harmonic transition-state theory on rev-vdW-DF2 run on reaction Ru(C2H5)Cp(CO)2* → Ru(C2H5)Cp(CO)* + CO* on Ru(10-15) precovered with 8.9 O per nm², 1.69 nm² cell (remark: this method missed its lab check on clean surfaces' barriers; the layer has a lower arrangement that the search missed; the barrier may be too high, as the path starts above the reactants' lowest state; the layer rearranges into a higher form than its reference, and a lower one may exist; the search may have missed a lower arrangement of the layer; may be too fast, as any rise to the separated fragments isn't counted) finished: log10 of the reaction probability per collision from the gas (300 °C, if the layer doesn't block it) = 0.0
harmonic transition-state theory on RPBE//rev-vdW-DF2 run on H₂O* dissociation to OH* + H* on I/Mo(321) with 6.3 I atoms/nm², 1.11 nm² cell (remark: any barrier to entering the layer is left out) finished: log10 of the reaction probability per collision from the gas (300 °C, if the layer doesn't block it) = -5.9
harmonic transition-state theory on rev-vdW-DF2 run on the reaction Ir(acac)3* → Ir(CH3C(O)CC(CH3)O)(acac)2* + H* on Ir(211) precovered with 5.5 NH per nm², 1.82 nm² cell, acac: acetylacetonate (remark: this method missed its lab check on clean surfaces' barriers; the layer rearranges into a higher form than its reference, and a lower one may exist; the search may have missed a lower arrangement of the layer; any barrier to entering the layer is left out; may be too fast, as any rise to the separated fragments isn't counted) finished: log10 of the reaction probability per collision from the gas (300 °C, if the layer doesn't block it) = -3.6
harmonic transition-state theory on optB88-vdW//rev-vdW-DF2 run on the reaction CH3CH(CH3)OH* → CH3CH(CH2)OH* + H* on Rh(111) precovered with 1.9 (Cp) per nm², 1.57 nm² cell (remark: the same calculation in rev-vdW-DF2 missed its lab check on clean surfaces' barriers; any barrier to entering the layer is left out; may be too fast, as any rise to the separated fragments isn't counted) finished: log10 of the reaction probability per collision from the gas (300 °C, if the layer doesn't block it) = -3.4